Within r2SCAN, CaIrPb2 [Cmcm] ((001) biaxial strain, ε = +1%) is found to have a D(E) averaged from about 0.2 eV below to about 0.2 eV above E_F of 0.480 states/eV per atom, a strain-induced change in total energy of 1.013 meV atom⁻¹ and a mean biaxial stress (tension positive) of 0.703 GPa.